According to r2SCAN, PdSnSe2 (R-3m) has an energy of formation of -0.32 eV per atom.
At the r²SCAN+SOC level, SrLaGe4 (I-4m2) shows a density of states within about 0.4 eV of the Fermi level of 0.319 states/eV per atom.
At the PET-OMat-S (machine-learned potential) level, V_P^0 in ordered GaP0.25As0.75 (P-4m2, tetragonal) (32-atom supercell, referenced to the pure elements) shows a defect formation energy of 2.93 eV.
In the lab, Al (fcc, Fm-3m) shows a work function of 4.41 eV ((001) face). According to PBEsol, the (001) Al surface (P4132, cubic) (6.9 Å thick layer) has a work function of 4.21 eV.
At the r2SCAN level, the (010) ZrSSe surface (Pnma, orthorhombic) (3.8 Å thick layer) shows a surface energy of 0.48 J/m².
At the PBEsol level, Si_Sb in AuMgSb (I-4m2, tetragonal) (-2% biaxial strain in the (001) plane, 1/8 doping) shows a lattice constant a of 4.470 Å, a lattice constant c of 6.491 Å, a mean distance from the doped site to its 4 nearest neighbours of 2.574 Å and a change in volume per atom of -1.949 %.
At the r2SCAN level, Rh_Fe (site 1 of 2) in 6H-FeBaO3 (site fraction 1/6) shows a lattice constant a of 5.656 Å, a lattice constant c of 13.75 Å, a mean distance from the doped site to its 6 nearest neighbours of 2.041 Å and a change in volume per atom of 1.737 %.
According to PBEsol+DMFT, Ni3Pt3Co (Imm2, orthorhombic) has a largest lasting moment of a d shell in the paramagnet of 1.389 μB, a largest instantaneous moment of a d shell of 1.829 μB and a mass enhancement of the quasiparticles of 2.352.